Compound & Symmetry & Case & Theory & Remark & CBM effective mass [m_0] \\
\hline
La$_{2}$C$_{2}$N$_{4}$ClF & Pm, #6 & - & AM05 & - & 2.70 \\
AgCaTeCl & C2/m, #12 & - & rev-vdW-DF2 & - & 0.25 \\
GaAl$_{3}$Ca$_{4}$O$_{10}$ & Cm, #8 & - & r2SCAN meta-GGA & - & 0.47 \\
BeMnTe$_{2}$ & Cm, #8 & - & DFT (PBEsol) & not the ground state & 1.81 \\
LiLa2TaO6 & R-3 & - & r2SCAN meta-GGA & doubtful & 1.89 \\
Cd$_{3}$MgSeTe$_{3}$ & Pm, #6 & - & r2SCAN meta-GGA & - & 0.13 \\
CdAl4As4S & Cm & - & DFT (PBEsol) & doubtful: the result may have an error that comes from the set-up or the analysis & 0.18 \\
Tl$_{2}$MgSiTeSe$_{3}$ & Cm, #8 & - & r2SCAN meta-GGA & - & 0.34 \\
Sn$_{4}$ZrS$_{10}$ & C2/m, #12 & nanosheet, 2-layer stack & r2SCAN+D3(BJ) & doubtful & 1.04 \\
CoAgK$_{2}$H$_{6}$ & P$\bar{3}$m1, #164 & - & r2SCAN+rVV10 & - & 0.78 \\
RuOsTe4 & P2/m & - & r2SCAN+SOC & - & 0.72 \\
CuZn2P2O8 & P-1 & - & BEEF-vdW & doubtful & 3.90 \\
Hg$_{2}$GeSiP$_{4}$ & I$\bar{4}$, #82 & - & r2SCAN meta-GGA & - & 0.09 \\
MgSiPAs & I2$_{1}$2$_{1}$2$_{1}$, #24 & - & GLLB-SC & - & 0.36 \\
cubic LaAlO3 & Pm-3m & - & r2SCAN meta-GGA & - & 0.56 \\
PdPtSe2O6 & P-1 & - & rev-vdW-DF2 & - & 1.46 \\